Computed values

At the r2SCAN ΔSCF on r2SCAN+rVV10 geometries level, a surface Hf atom (bonded to 6 O, and to F of the adsorbate; 3.1 Å below the adsorbate-free surface's top heavy atom) beside reacted CF2 (turned into CHF2 (with H from the slab, on Hf and O)) on HfO2 (amorphous, 6.7 surface OH per nm²) (coverage 0.84 per nm²) (remark: its lab check passed, but had no case like this; one small patch, and a learned potential made the glass; its calibration, in a metal, may not carry over; other products may be lower; less sure for a transition metal in a compound) shows a Hf 4f7/2 binding energy (referenced to the vacuum level of the adsorbate-free surface, calibrated to one measured line) of 21.15 eV.
According to hybrid DFT (HSE06), a zirconium dopant on a magnesium site (Zr_Mg) in ZnMgSe2 in P-4m2 (an ordered alloy, with the pure elements as reservoirs) (remark: a hybrid suits this metal reservoir poorly; not checked against measurements) has a formation energy with the Fermi level at midgap of 0.92 eV, an energetically most favorable charge state, Fermi level halfway between VBM and CBM of 2 e, an E_f(q = +2, EF = E_VBM) of -2.02 eV, an E_f(q = +1, EF = E_VBM) of -0.49 eV and an E_f(q = 0, EF = E_VBM) of 2.15 eV.
According to LAK on r2SCAN geometries, InGaZnO4 (R3m) with W on 6.25% of the Ga sites (7.7×10²⁰ cm⁻³) (crystal with Ga and Zn in separate layers, periodic array of neutral dopants, at the undoped r2SCAN lattice, site symmetry 3m, no spin-orbit coupling) (remark: the same calculation in HSE06 missed its lab check; another form is close in energy, and other methods may prefer it) has an optical effective mass along the c axis (undoped host, rigid bands, same electron concentration) of 0.400 m_0 and an optical effective mass perpendicular to the c axis (undoped host, rigid bands, same electron concentration) of 0.391 m_0.
According to r2SCAN on HSE06 geometries, a boron dopant on an aluminum site next to a carbon dopant on a nitrogen site (B_Al–C_N) in aluminium nitride (charge +2, spin 1/2, about Cs symmetry, nucleus: Al with 3 N at 1.85 to 1.89 Å and 1 C at 2.33 Å, 2.33 Å from the atom with the most spin, mean of 2 alike) (remark: the isotropic part lacks core polarization) has a ²⁷Al isotropic hyperfine coupling constant of 18.6 MHz and a ²⁷Al anisotropic hyperfine constant b (A∥ = a + 2b) of 7.06 MHz.
According to harmonic transition-state theory on RPBE//rev-vdW-DF2, the reaction Ti(HN(CH3)2)CpN* → TiCpN* + HN(CH3)2* on N/Ti-terminated TiN(100) has a log10 of the forward rate constant in s⁻¹ at 200 °C of 2.2, a log10 of the forward rate constant in s⁻¹ at 300 °C of 4.0 and a log10 of the forward rate constant in s⁻¹ at 400 °C of 5.3.
According to hybrid DFT (HSE06), a tin dopant on an indium site next to a zinc dopant on an indium site (Sn_In–Zn_In) in cubic diindium trioxide (charge +1, spin 1/2, on the In site with 6 O at a mean 2.19 Å and the In site with 6 O at a mean 2.19 Å, about C1 symmetry, nucleus: In with 6 O at 2.12 to 2.29 Å, 4.79 Å from the atom with the most spin) (remark: a lower, rearranged state exists) has an e²Qq/h of ¹¹⁵In of -108 MHz, an EFG asymmetry parameter η of 0.72, an atomic spin population (Voronoi partitioning) of 0.000 electrons, a Ns↑ − Ns↓ in the atom's PAW sphere of -0.002 electrons and a d-orbital spin population in the atom's PAW sphere of 0.002 electrons.
According to HSE06 ΔSCF on r2SCAN+rVV10 geometries, a Si atom (bonded to 2 H and N, and to 2 O of the surface) of intact adsorbed SiH3(NiPr2) on ZrO2(-111) (monoclinic, hydroxylated, bridging OH at 4.5 nm⁻²) (coverage 0.75 per nm²) (remark: not checked against measurements; a bond of the surface opens) has a Si 2p3/2 XPS chemical shift vs. the Si atom bonded to 3 H and N in the free SiH3(NiPr2) molecule of -0.88 eV.
According to ωB97M-V/SMD//B3LYP-D4 with 12 explicit outer waters and a learned potential's vibrations, the aqueous conversion of [Co(C2H7NO)2(H2O)2]³⁺ (octahedral, singlet, ligand bound by 2 alcohol OH and 2 amine N, protonated at coordinated alcohol O ×2) to [Co(C2H7NO)2(H2O)4]³⁺ (octahedral, singlet, ligand bound by 2 amine N, protonated at alcohol O ×2) (balanced by liquid water; ligand, in any protonation state: ethanolamine) (remark: not checked against measurements; unsure by about 10 kJ/mol) has a ΔG° at 25 °C of 54.0 kJ/mol.
According to r2SCAN ΔSCF on HSE06 geometries, an O atom (bonded to 3 Al at 1.73 to 1.88 Å; 1.8 Å from the defect's centre; 4.8 Å into the amorphous Al2O3 from the interface) at an O vacancy (charge +2; 4.2 Å into the amorphous Al2O3 from the interface) in a stack of amorphous ZrO2 film on amorphous Al2O3 (remark: atoms' shifts narrowly missed their lab check; one small model of the interface; includes a wider rearrangement of the stack) has a ΔBE (O 1s, same atom, with defect minus without) of 0.37 eV.
According to rev-vdW-DF2, the dissociation of adsorbed SiH3N(CH3)2 into adsorbed N(CH3)2 and SiH3 on Si-terminated CoSi2(111) with 5.4 preadsorbed Co atoms per nm² (1.12 nm² cell) (remark: this method missed its lab check on clean surfaces' barriers) has an apparent activation barrier, referenced to the gas-phase reactant of -1.58 eV.
According to hybrid DFT (HSE06), interstitial O near the interface of amorphous Al2O3 on bixbyite In2O3(001) (0.0 Å into the amorphous Al2O3 from interface 2, bonded to 2 Al + 1 O at charge +2, bonded to 4 In at charge -2) (remark: one site in one model; its depth differs with its charge; this method missed its lab check) has a Fermi-contact term A_iso for O-17, atom of highest spin density, q = -1 of -46.5 MHz.
According to binary-encounter-Bethe (BEB) theory on G0W0 levels//ωB97X-D3(BJ), gaseous AlCl2(NHtBu) (name: (tert-butylamido)dichloroaluminium) (remark: not checked against measurements) has an E(σ_max) for electron-impact ionization of 71 eV.
According to r2SCAN-D4/SMD//B3LYP-D4, Ge-N scission by OH⁻ at an oxidized Ge nitride surface (aqueous, cluster model GeF3-NH2) (3 further explicit waters, etchant at 1 mol/L, an alternative to the lowest path found, associative path) (remark: this method missed its lab check) has a free energy of activation ΔG_act (25 °C, max. rise from reactants or any prior minimum) of 48.9 kJ/mol.
According to PBE0-D3(BJ)//ωB97X-D3(BJ), the gas-phase dissociative electron attachment e⁻ + Mg(OH)(dmap) → Mg(OH) + dmap⁻ (dmap: 1-dimethylamino-2-propoxo) (remark: not checked against measurements) has a reaction threshold energy from thermochemistry at 0 K of 2.93 eV.
At the HSE06-D3//r2SCAN+rVV10 level, NO adsorbed on germanium (100)-(2×1) terminated with one Cl per dimer atom (coverage 0.78 per nm², intact) (remark: not checked against measurements; at best metastable, as a reacted form is lower in r2SCAN+rVV10) shows an adsorbate binding energy Eb (more negative = stronger binding) of 0.00 eV.
At the r2SCAN+rVV10 level, the reaction O-Zr(MeCp)2(OMe)* + H2O → O-Zr(MeCp)2(OH)* + MeOH (co-reactant's ligand exchange; following O-H* + Zr(MeCp)2Me(OMe) → O-Zr(MeCp)2(OMe)* + CH4; the grafted Zr is bonded to one O of the surface) on α-cristobalite SiO2(101) slab with 4.9 single Si–OH groups per square nanometer of surface (1.63 nm² cell) shows a slab HOMO energy vs. vacuum before reaction of -5.47 eV, a lowest unoccupied orbital energy of the unreacted slab on the vacuum scale of -1.69 eV, an outward dipole change Δμ per cell (TS − initial surface) of 0.11 e Å and a q_Hirshfeld(reacting Zr) at the TS of 0.96 e.
At the RPBE on r2SCAN geometries level, vacancy-assisted chromium migration in hafnium(IV) carbide in Fm-3m (on Hf's site, paired with a vacancy of Hf, rich limits set by the pure elements or spontaneous vacancies, ignoring other compounds) (remark: the same calculation in r2SCAN missed its lab check; a lower path may be missing; diffusion in real samples may be far faster) shows a diffusion activation energy at the equilibrium vacancy concentration under Hf-rich conditions of 11.12 eV and a diffusion activation energy at the equilibrium vacancy concentration under C-rich conditions of 10.00 eV.
According to rev-vdW-DF2 with HSE06 band edges, a tellurium dopant on a selenium site (Te_Se) in zinc monoselenide (with the pure elements as reservoirs) (remark: not checked against measurements) has a formation energy with the Fermi level at midgap of 0.77 eV and an energetically most favorable charge state, Fermi level halfway between VBM and CBM of 0.00 e.
According to r2SCAN ΔSCF, a Zn atom (neighbours O at 1.89 and 1.98 Å; H at 1.66 and 1.80 Å; nearest metal Zn at 2.72 Å; 1.66 Å from the defect) at an O vacancy holding two H (charge 0; as two H on metals; the missing O was bonded to 4 Zn; nearest metals Zn at 1.7 Å, Zn at 2.0 Å, Zn at 2.1 Å, Zn at 2.6 Å and In at 3.1 Å) in In-Zn-O in the amorphous phase (In:Zn at. ratio 1:5) (remark: not checked against measurements; a learned potential made the glass) has a Zn 2p binding energy relative to the average for zinc in the defect-free film of 0.59 eV.
According to DFT (r2SCAN), an O atom (bonded to 2 In and 2 Zn; 3.96 Å from the defect) at interstitial H (charge -1; as H on metal; nearest metals Zn at 1.6 Å, In at 1.9 Å, Ga at 2.5 Å, Ga at 3.0 Å and Ga at 3.4 Å) in amorphous oxide with a metal composition of In:Ga:Zn = 1:1:2 (remark: such values missed their lab check; a learned potential made the glass; usually not the lowest form at this charge; includes a lasting rearrangement of the glass) has a ¹⁷O C_Q of -2.29 MHz and an EFG asymmetry parameter η of 0.53.
According to r2SCAN-D4//ωB97X-D3(BJ), the pre-reactive complex of the abstraction Ti(CH3)Cl3 + SiH3 → Ti(CH3)Cl2 + SiH3Cl in the gas phase (doublet) (remark: not checked against measurements) has a H_rel (298 K, separated reactants as zero) of -14.9 kJ/mol.
At the DLPNO-CCSD(T)/CBS//B3LYP-D4 plus ωB97M-V/SMD solvation level, HF-mediated aqueous Si-O bond scission in SiH(CH3)2-OSiH3, modelling a silylated oxide or a low-k film (3 further explicit waters, etchant at 1 mol/L, associative path) (remark: this method missed its lab check) shows a free energy of activation ΔG_act (25 °C, max. rise from reactants or any prior minimum) of 98.8 kJ/mol and a log10(k_Eyring/s⁻¹) per bond at 25 °C with 1 mol/L etchant of -4.5.
At the DFT-PBEsol level, the band of the rock of NH2 bonded to Si (the higher in wavenumber of 2 such; 4 modes per cell) at the reacting site after the step N-MoF5* + N2H4 → N-MoF4(NHNH2)* + HF (earlier: MoF6 binds at N-H and loses F as HF; one surface proton had also moved) on β-Si3N4(0001) with 6.0 NH2 and 6.0 NH per nm² (1.5 nm² cell) (remark: such values missed their lab check in r2SCAN+rVV10; the product may have lower forms) shows a harmonic vibrational frequency (intensity-weighted average) of 889 cm⁻¹.
According to DD-RSH-CAM, a copper dopant on a titanium site (Cu_Ti) in rutile titanium(IV) oxide in P42/mnm (remark: this method missed its lab check) has a most positive stable charge state of 1 e.
According to DFT (r2SCAN), InGaZnO4 (R3m) with W on 6.25% of the Zn sites (7.7×10²⁰ cm⁻³) (crystal with Ga and Zn in separate layers, periodic array of neutral dopants, at the undoped r2SCAN lattice, site symmetry 3m, no spin-orbit coupling) (remark: the same calculation in HSE06 missed its lab check) has an EF relative to the VB edge of 3.181 eV, an upward shift of the absorption onset energy of 1.458 eV, an electron optical effective mass of 0.501 m_0 and a ħω_p of 2.05 eV.
According to r2SCAN+rVV10, a loss peak (mostly the O-H stretch of hydrogen-bonded OH bonded to Si) in the infrared difference spectrum (after less before, reacting groups only, field normal to the surface, 20 cm-1 line width) of the step O-H* + MoO2Cl2 → O-MoO2Cl* + HCl on 4H-SiC(0001), with one OH on each top Si atom (1.0 nm² cell) (remark: an idealized termination; the product may have lower forms) has a harmonic frequency of 3640 cm⁻¹.
According to r2SCAN with semicore states, an O atom (bonded to 3 Ga at 1.85 to 1.89 Å) (the 3rd highest in coupling of 4 such) in amorphous Ga-Zn oxide (Ga:Zn = 5:1) (defect-free, quenched sample 8) (remark: such values missed their lab check; a learned potential made the glass) has a ¹⁷O C_Q of 5.75 MHz.
At the DFT (r2SCAN) level, a Ga atom (bonded to 4 O; 2.97 Å from the defect) at an O vacancy (charge +2; the missing O was bonded to 2 Ga and 1 Zn; nearest metals Zn at 2.0 Å, Ga at 2.4 Å, Ga at 3.0 Å, Zn at 3.5 Å and In at 3.6 Å) in amorphous oxide with a metal composition of In:Ga:Zn = 1:4:1 (remark: such values missed their lab check; a learned potential made the glass; the sign means little, as η is near 1) shows a ⁷¹Ga NMR quadrupolar coupling parameter C_Q of 19.8 MHz and an EFG asymmetry parameter η of 0.98.
At the PBE0-D3(BJ)/SMD//B3LYP-D4 level, the H2PO4⁻-induced splitting of the Si–N bond of the water-solvated silicon nitride cluster Si(NH2)2(OH)-N(SiH3)2 (3 further explicit waters, etchant at 1 mol/L, associative path) (remark: this method missed its lab check; the change with temperature is unreliable; ωB97M-V's Si-N barriers are far below those from measured etch rates) shows a log10(k_Eyring/s⁻¹) per bond at 80 °C with 1 mol/L etchant of 6.7 and a log10(k_Eyring/s⁻¹) per bond at 160 °C with 1 mol/L etchant of 5.9.
According to rev-vdW-DF2, the reaction of adsorbed Al(CH3CH(CH2)CH3)2 with adsorbed RuCl2(CO)3 to give adsorbed Al(CH3CH(CH2)CH3)2Cl and RuCl(CO)3 on the Al/Ru-terminated (110) surface of RuAl (remark: this method missed its lab check; the saddle has no imaginary mode on a rigid slab) has an activation energy Ea (reference: reactants adsorbed separately) of 0.15 eV.
According to PBEsol on r2SCAN geometries, a recoiling B atom in boron nitride in F-43m (bonded to 4 N, 184-atom cell at 0 K, kicked about 3° off [110], 38° from pointing at a bonded neighbour, on a line that passes 0.1 Å from the B atom 2.5 Å ahead, one trajectory after a recoil of 27.1 eV) (remark: not checked against measurements) has a maximum potential energy along the trajectory relative to the perfect crystal of 21.87 eV.
At the hybrid DFT (HSE06) level, interstitial carbon (C_i) in AlGaSb2 in P-4m2 (an ordered alloy) (remark: a charge may not be stable; a lower state may be missing; spin-orbit coupling matters here, and is left out; this method missed its lab check) shows an ε(−1/−2) − Ev of 0.95 eV and an Ec − ε(−1/−2) of 0.14 eV.